Simulation summary

Task: estimate the PBEsol (partly with r2SCAN force constants) + T-matrix and Boltzmann transport result for Ga_B in cubic boron monophosphide (neutral charge state, defect density 1×10²⁰ cm⁻³) (remark: the same calculation in r2SCAN missed its lab check).
Answer: mean phonon-defect scattering rate from the mass change alone (1.5 THz) 0.15 ns⁻¹, mean phonon-defect scattering rate from the mass change alone (2 THz) 0.55 ns⁻¹, mean phonon-defect scattering rate from the mass change alone (3 THz) 4.1 ns⁻¹, mean phonon-defect scattering rate from the mass change alone (4 THz) 26 ns⁻¹, mean phonon-defect scattering rate from the mass change alone (6 THz) 190 ns⁻¹ and mean phonon-defect scattering rate from the mass change alone (8 THz) 74 ns⁻¹

Task: estimate the r2SCAN + T-matrix and Boltzmann transport result for Na_Al in sapphire (aluminium oxide) (q = -2, n_def = 1 × 10²⁰ cm⁻³, no scattering by free carriers) (remark: this method missed its lab check on dopants that give free carriers).
Answer: mean phonon-defect scattering rate from the mass change alone (2 THz) 0.0015 ns⁻¹, mean phonon-defect scattering rate from the mass change alone (3 THz) 0.0083 ns⁻¹, mean phonon-defect scattering rate from the mass change alone (4 THz) 0.029 ns⁻¹, mean phonon-defect scattering rate from the mass change alone (6 THz) 0.21 ns⁻¹, mean phonon-defect scattering rate from the mass change alone (8 THz) 1.2 ns⁻¹ and mean phonon-defect scattering rate from the mass change alone (12 THz) 2.3 ns⁻¹

Q: What does r2SCAN + T-matrix and Boltzmann transport give for C on O's site in beta-Ga2O3 in C2/m (threefold (two tetrahedral Ga neighbors) O site, charge +4, C relaxed off the site, like an interstitial beside a vacancy, no free-carrier scattering, 1e20 defects/cm³) (remark: this method missed its lab check on dopants that give free carriers; rough, as a distortion around the defect is nearly unstable)?
A: The mean phonon-defect scattering rate from the mass change alone (1.5 THz) is 0.0012 ns⁻¹, the mean phonon-defect scattering rate from the mass change alone (2 THz) is 0.0041 ns⁻¹, the mean phonon-defect scattering rate from the mass change alone (3 THz) is 0.019 ns⁻¹, the mean phonon-defect scattering rate from the mass change alone (4 THz) is 0.074 ns⁻¹ and the mean phonon-defect scattering rate from the mass change alone (6 THz) is 2.5 ns⁻¹.

Task: estimate the r2SCAN + T-matrix and Boltzmann transport result for Mo_In in zincblende indium monophosphide in No. 216 (charge state +1, 2 unpaired electrons, free-carrier scattering neglected, defect concentration 1 × 10²⁰ cm⁻³) (remark: this method missed its lab check on dopants that give free carriers; leaves out scattering by the defect's spin or reorientation).
Answer: mean phonon-defect scattering rate from the mass change alone (0.5 THz) 0.0014 ns⁻¹, mean phonon-defect scattering rate from the mass change alone (1 THz) 0.031 ns⁻¹, mean phonon-defect scattering rate from the mass change alone (1.5 THz) 0.32 ns⁻¹, mean phonon-defect scattering rate from the mass change alone (2 THz) 2.7 ns⁻¹ and mean phonon-defect scattering rate from the mass change alone (3 THz) 5.8 ns⁻¹

Task: estimate the HSE06 (partly with r2SCAN force constants) + T-matrix and Boltzmann transport result for Cd_Zn in B4 zinc monoxide (neutral charge state, defect density 1×10²⁰ cm⁻³) (remark: the same calculation in r2SCAN missed its lab check; the longest shear waves are probably too slow).
Answer: mean phonon-defect scattering rate from the mass change alone (0.5 THz) 0.0058 ns⁻¹ and mean phonon-defect scattering rate from the mass change alone (1 THz) 0.096 ns⁻¹

Task: estimate the r2SCAN + T-matrix and Boltzmann transport result for S_N in zincblende boron nitride (q = +1, n_def = 1 × 10²⁰ cm⁻³, no scattering by free carriers) (remark: this method missed its lab check on dopants that give free carriers).
Answer: mean phonon-defect scattering rate from the mass change alone (3 THz) 0.049 ns⁻¹, mean phonon-defect scattering rate from the mass change alone (4 THz) 0.16 ns⁻¹, mean phonon-defect scattering rate from the mass change alone (6 THz) 1.0 ns⁻¹, mean phonon-defect scattering rate from the mass change alone (8 THz) 4.5 ns⁻¹, mean phonon-defect scattering rate from the mass change alone (12 THz) 59 ns⁻¹ and mean phonon-defect scattering rate from the mass change alone (16 THz) 78 ns⁻¹

Task: estimate the r2SCAN + T-matrix and Boltzmann transport result for S_O in rhombohedral IGZO in No. 160 (1×10²⁰ cm⁻³ neutral defects on Ga1Zn3-coordinated oxygen sites of the ordered structure) (remark: this method missed its lab check; the real, disordered material conducts heat much less well).
Answer: mean phonon-defect scattering rate from the mass change alone (0.5 THz) 0.00031 ns⁻¹, mean phonon-defect scattering rate from the mass change alone (1 THz) 0.0050 ns⁻¹, mean phonon-defect scattering rate from the mass change alone (1.5 THz) 0.026 ns⁻¹, mean phonon-defect scattering rate from the mass change alone (2 THz) 0.095 ns⁻¹, mean phonon-defect scattering rate from the mass change alone (3 THz) 0.75 ns⁻¹ and mean phonon-defect scattering rate from the mass change alone (4 THz) 1.3 ns⁻¹

Q: What does r2SCAN + T-matrix and Boltzmann transport give for Mo_C in cubic diamond (carbon) (q = +1, 1 unpaired spin, defect density 1e20 cm⁻³, without phonon-carrier scattering) (remark: this method missed its lab check on dopants that give free carriers; leaves out scattering by the defect's spin or reorientation; rough, as its electronic state depends on the k-points)?
A: The mean phonon-defect scattering rate from the mass change alone (4 THz) is 3.3 ns⁻¹, the mean phonon-defect scattering rate from the mass change alone (6 THz) is 40 ns⁻¹, the mean phonon-defect scattering rate from the mass change alone (8 THz) is 610 ns⁻¹, the mean phonon-defect scattering rate from the mass change alone (12 THz) is 140 ns⁻¹, the mean phonon-defect scattering rate from the mass change alone (16 THz) is 65 ns⁻¹ and the mean phonon-defect scattering rate from the mass change alone (24 THz) is 76 ns⁻¹.

Task: estimate the PBEsol (partly with r2SCAN force constants) + T-matrix and Boltzmann transport result for Ti on B's site in cubic BAs in F-43m (neutral, 1 unpaired electron, Ti relaxed off the site, like an interstitial beside a vacancy, 1e20 defects/cm³) (remark: the same calculation in r2SCAN missed its lab check; leaves out scattering by the defect's spin or reorientation; rough, as its electronic state depends on the k-points; sensitive to a small gap between the defect's levels).
Answer: mean phonon-defect scattering rate from the mass change alone (1.5 THz) 0.066 ns⁻¹, mean phonon-defect scattering rate from the mass change alone (2 THz) 0.23 ns⁻¹, mean phonon-defect scattering rate from the mass change alone (3 THz) 1.8 ns⁻¹, mean phonon-defect scattering rate from the mass change alone (4 THz) 12 ns⁻¹, mean phonon-defect scattering rate from the mass change alone (6 THz) 9.6 ns⁻¹ and mean phonon-defect scattering rate from the mass change alone (8 THz) 3.4 ns⁻¹

Task: estimate the PBEsol (partly with r2SCAN force constants) + T-matrix and Boltzmann transport result for Na_C in 4H-carborundum (4H polytype, hexagonal C site, charge state +3, Na relaxed off-center, resembling a vacancy-interstitial pair, free-carrier scattering neglected, defect concentration 1×10²⁰ cm⁻³) (remark: the same calculation in r2SCAN missed its lab check on dopants that give free carriers; from a small supercell, whose images affect the defect strongly; rough, as a distortion around the defect is nearly unstable).
Answer: mean phonon-defect scattering rate from the mass change alone (2 THz) 0.013 ns⁻¹, mean phonon-defect scattering rate from the mass change alone (3 THz) 0.067 ns⁻¹, mean phonon-defect scattering rate from the mass change alone (4 THz) 0.23 ns⁻¹, mean phonon-defect scattering rate from the mass change alone (6 THz) 1.5 ns⁻¹, mean phonon-defect scattering rate from the mass change alone (8 THz) 9.0 ns⁻¹ and mean phonon-defect scattering rate from the mass change alone (12 THz) 5.5 ns⁻¹

Q: What does HSE06 (partly with r2SCAN force constants) + T-matrix and Boltzmann transport give for P_Al in w-aluminium nitride (neutral charge state, defect density 1×10²⁰ cm⁻³) (remark: the same calculation in r2SCAN missed its lab check)?
A: The mean phonon-defect scattering rate from the mass change alone (2 THz) is 0.0026 ns⁻¹, the mean phonon-defect scattering rate from the mass change alone (3 THz) is 0.014 ns⁻¹, the mean phonon-defect scattering rate from the mass change alone (4 THz) is 0.049 ns⁻¹, the mean phonon-defect scattering rate from the mass change alone (6 THz) is 0.38 ns⁻¹, the mean phonon-defect scattering rate from the mass change alone (8 THz) is 2.4 ns⁻¹ and the mean phonon-defect scattering rate from the mass change alone (12 THz) is 2.9 ns⁻¹.

Task: estimate the HSE06 (partly with r2SCAN force constants) + T-matrix and Boltzmann transport result for Cl_As in zincblende gallium monoarsenide in No. 216 (1×10²⁰ cm⁻³ neutral defects, Cl displaced from the lattice site after relaxation) (remark: the same calculation in r2SCAN missed its lab check; rough, as an atom is too loosely held to be harmonic).
Answer: mean phonon-defect scattering rate from the mass change alone (0.5 THz) 0.0033 ns⁻¹, mean phonon-defect scattering rate from the mass change alone (1 THz) 0.057 ns⁻¹, mean phonon-defect scattering rate from the mass change alone (1.5 THz) 0.35 ns⁻¹, mean phonon-defect scattering rate from the mass change alone (2 THz) 2.0 ns⁻¹, mean phonon-defect scattering rate from the mass change alone (3 THz) 8.7 ns⁻¹ and mean phonon-defect scattering rate from the mass change alone (4 THz) 2.6 ns⁻¹

Task: estimate the HSE06 (partly with r2SCAN force constants) + T-matrix and Boltzmann transport result for As_Ga in hexagonal gallium mononitride (q = +2, n_def = 1 × 10²⁰ cm⁻³, no scattering by free carriers) (remark: the same calculation in r2SCAN missed its lab check on dopants that give free carriers).
Answer: mean phonon-defect scattering rate from the mass change alone (1 THz) 0.00024 ns⁻¹, mean phonon-defect scattering rate from the mass change alone (1.5 THz) 0.0013 ns⁻¹, mean phonon-defect scattering rate from the mass change alone (2 THz) 0.0044 ns⁻¹, mean phonon-defect scattering rate from the mass change alone (3 THz) 0.029 ns⁻¹, mean phonon-defect scattering rate from the mass change alone (4 THz) 0.17 ns⁻¹ and mean phonon-defect scattering rate from the mass change alone (6 THz) 0.74 ns⁻¹

Q: What does PBEsol (partly with r2SCAN force constants) + T-matrix and Boltzmann transport give for F_O in monoclinic hafnium dioxide in No. 14 (O_3c site, defect charge -1, N_def = 1×10²⁰ cm⁻³, scattering by carriers omitted) (remark: the same calculation in r2SCAN missed its lab check on dopants that give free carriers; the change in the bonds probably reaches beyond the atoms calculated; the host's anharmonic force constants fit less well than usual; sensitive to a small gap between the defect's levels)?
A: The mean phonon-defect scattering rate from the mass change alone (1.5 THz) is 0.00037 ns⁻¹, the mean phonon-defect scattering rate from the mass change alone (2 THz) is 0.0011 ns⁻¹, the mean phonon-defect scattering rate from the mass change alone (3 THz) is 0.0074 ns⁻¹, the mean phonon-defect scattering rate from the mass change alone (4 THz) is 0.057 ns⁻¹, the mean phonon-defect scattering rate from the mass change alone (6 THz) is 0.86 ns⁻¹ and the mean phonon-defect scattering rate from the mass change alone (8 THz) is 8.8 ns⁻¹.

Q: What does r2SCAN + T-matrix and Boltzmann transport give for N_O in bixbyite indium sesquioxide in No. 206 (1 × 10²⁰ cm⁻³ neutral defects, each with 1 unpaired spin) (remark: this method missed its lab check; leaves out scattering by the defect's spin or reorientation)?
A: The mean phonon-defect scattering rate from the mass change alone (0.5 THz) is 4.6e-06 ns⁻¹, the mean phonon-defect scattering rate from the mass change alone (1 THz) is 7e-05 ns⁻¹, the mean phonon-defect scattering rate from the mass change alone (1.5 THz) is 0.00034 ns⁻¹, the mean phonon-defect scattering rate from the mass change alone (2 THz) is 0.0010 ns⁻¹, the mean phonon-defect scattering rate from the mass change alone (3 THz) is 0.0037 ns⁻¹ and the mean phonon-defect scattering rate from the mass change alone (4 THz) is 0.0046 ns⁻¹.

Task: estimate the HSE06 (partly with r2SCAN force constants) + T-matrix and Boltzmann transport result for H_Ge in germanium-I (q = -3, H relaxed into a vacancy–H_i-like complex, phonon–electron scattering omitted, n_def = 1 × 10^20 cm^-3) (remark: the same calculation in r2SCAN missed its lab check on dopants that give free carriers; rough, as its electronic state depends on the k-points; rough, as an atom is too loosely held to be harmonic).
Answer: mean phonon-defect scattering rate from the mass change alone (0.5 THz) 0.0098 ns⁻¹, mean phonon-defect scattering rate from the mass change alone (1 THz) 0.16 ns⁻¹, mean phonon-defect scattering rate from the mass change alone (1.5 THz) 0.85 ns⁻¹, mean phonon-defect scattering rate from the mass change alone (2 THz) 4.5 ns⁻¹, mean phonon-defect scattering rate from the mass change alone (3 THz) 33 ns⁻¹ and mean phonon-defect scattering rate from the mass change alone (4 THz) 64 ns⁻¹

Q: What does HSE06 (partly with r2SCAN force constants) + T-matrix and Boltzmann transport give for B_Al in zincblende aluminum monophosphide (neutral charge state, defect density 1×10²⁰ cm⁻³) (remark: the same calculation in r2SCAN missed its lab check)?
A: The mean phonon-defect scattering rate from the mass change alone (1 THz) is 0.012 ns⁻¹, the mean phonon-defect scattering rate from the mass change alone (1.5 THz) is 0.063 ns⁻¹, the mean phonon-defect scattering rate from the mass change alone (2 THz) is 0.22 ns⁻¹, the mean phonon-defect scattering rate from the mass change alone (3 THz) is 1.5 ns⁻¹, the mean phonon-defect scattering rate from the mass change alone (4 THz) is 7.8 ns⁻¹ and the mean phonon-defect scattering rate from the mass change alone (6 THz) is 35 ns⁻¹.

Task: estimate the HSE06 (partly with r2SCAN force constants) + T-matrix and Boltzmann transport result for W on Al's site in zinc-blende AlAs in F-43m (charge +1, 2 unpaired electrons, no free-carrier scattering, 1e20 defects/cm³) (remark: the same calculation in r2SCAN missed its lab check on dopants that give free carriers; leaves out scattering by the defect's spin or reorientation).
Answer: mean phonon-defect scattering rate from the mass change alone (0.5 THz) 0.076 ns⁻¹, mean phonon-defect scattering rate from the mass change alone (1 THz) 2.0 ns⁻¹, mean phonon-defect scattering rate from the mass change alone (1.5 THz) 30 ns⁻¹, mean phonon-defect scattering rate from the mass change alone (2 THz) 200 ns⁻¹, mean phonon-defect scattering rate from the mass change alone (3 THz) 45 ns⁻¹ and mean phonon-defect scattering rate from the mass change alone (4 THz) 42 ns⁻¹

Task: estimate the HSE06 (partly with r2SCAN force constants) + T-matrix and Boltzmann transport result for Be_Ge in zincblende GeSi (ordered structure, -2 charge state, defect concentration 1×10²⁰ cm⁻³, electron-phonon scattering neglected) (remark: the same calculation in r2SCAN missed its lab check on dopants that give free carriers; from a small supercell, whose images affect the defect strongly; the real, disordered material conducts heat much less well).
Answer: mean phonon-defect scattering rate from the mass change alone (0.5 THz) 0.0071 ns⁻¹, mean phonon-defect scattering rate from the mass change alone (1 THz) 0.11 ns⁻¹, mean phonon-defect scattering rate from the mass change alone (1.5 THz) 0.56 ns⁻¹, mean phonon-defect scattering rate from the mass change alone (2 THz) 1.8 ns⁻¹, mean phonon-defect scattering rate from the mass change alone (3 THz) 14 ns⁻¹ and mean phonon-defect scattering rate from the mass change alone (4 THz) 59 ns⁻¹

Q: What does r2SCAN + T-matrix and Boltzmann transport give for S on O's site in MgO in Fm-3m (neutral, 1e20 defects/cm³) (remark: this method missed its lab check)?
A: The mean phonon-defect scattering rate from the mass change alone (2 THz) is 0.038 ns⁻¹, the mean phonon-defect scattering rate from the mass change alone (3 THz) is 0.20 ns⁻¹, the mean phonon-defect scattering rate from the mass change alone (4 THz) is 0.69 ns⁻¹, the mean phonon-defect scattering rate from the mass change alone (6 THz) is 4.4 ns⁻¹, the mean phonon-defect scattering rate from the mass change alone (8 THz) is 11 ns⁻¹ and the mean phonon-defect scattering rate from the mass change alone (12 THz) is 19 ns⁻¹.

Q: What does HSE06 (partly with r2SCAN force constants) + T-matrix and Boltzmann transport give for N_Sb in cubic aluminium antimonide in No. 216 (neutral charge state, defect density 1×10²⁰ cm⁻³) (remark: the same calculation in r2SCAN missed its lab check)?
A: The mean phonon-defect scattering rate from the mass change alone (0.5 THz) is 0.046 ns⁻¹, the mean phonon-defect scattering rate from the mass change alone (1 THz) is 0.73 ns⁻¹, the mean phonon-defect scattering rate from the mass change alone (1.5 THz) is 4.1 ns⁻¹, the mean phonon-defect scattering rate from the mass change alone (2 THz) is 16 ns⁻¹ and the mean phonon-defect scattering rate from the mass change alone (3 THz) is 72 ns⁻¹.

Q: What does PBEsol (partly with r2SCAN force constants) + T-matrix and Boltzmann transport give for C on Ga's site in zinc-blende GaP in F-43m (charge +1, no free-carrier scattering, 1e20 defects/cm³) (remark: the same calculation in r2SCAN missed its lab check on dopants that give free carriers)?
A: The mean phonon-defect scattering rate from the mass change alone (0.5 THz) is 0.0074 ns⁻¹, the mean phonon-defect scattering rate from the mass change alone (1 THz) is 0.12 ns⁻¹, the mean phonon-defect scattering rate from the mass change alone (1.5 THz) is 0.67 ns⁻¹, the mean phonon-defect scattering rate from the mass change alone (2 THz) is 2.6 ns⁻¹ and the mean phonon-defect scattering rate from the mass change alone (3 THz) is 25 ns⁻¹.

Q: What does HSE06 (partly with r2SCAN force constants) + T-matrix and Boltzmann transport give for C_Sn in rutile tin(IV) oxide (neutral, off-site C, vacancy–interstitial-like, defect concentration 1×10²⁰ cm⁻³) (remark: the same calculation in r2SCAN missed its lab check)?
A: The mean phonon-defect scattering rate from the mass change alone (1.5 THz) is 0.55 ns⁻¹, the mean phonon-defect scattering rate from the mass change alone (2 THz) is 1.7 ns⁻¹, the mean phonon-defect scattering rate from the mass change alone (3 THz) is 8.9 ns⁻¹, the mean phonon-defect scattering rate from the mass change alone (4 THz) is 29 ns⁻¹, the mean phonon-defect scattering rate from the mass change alone (6 THz) is 63 ns⁻¹ and the mean phonon-defect scattering rate from the mass change alone (8 THz) is 33 ns⁻¹.

Task: estimate the HSE06 (partly with r2SCAN force constants) + T-matrix and Boltzmann transport result for Hf on Be's site in wurtzite BeO in P63mc (charge +2, no free-carrier scattering, 1e20 defects/cm³) (remark: the same calculation in r2SCAN missed its lab check on dopants that give free carriers; rough, as a distortion around the defect is nearly unstable).
Answer: mean phonon-defect scattering rate from the mass change alone (3 THz) 150 ns⁻¹, mean phonon-defect scattering rate from the mass change alone (4 THz) 710 ns⁻¹, mean phonon-defect scattering rate from the mass change alone (6 THz) 80 ns⁻¹, mean phonon-defect scattering rate from the mass change alone (8 THz) 48 ns⁻¹, mean phonon-defect scattering rate from the mass change alone (12 THz) 47 ns⁻¹ and mean phonon-defect scattering rate from the mass change alone (16 THz) 66 ns⁻¹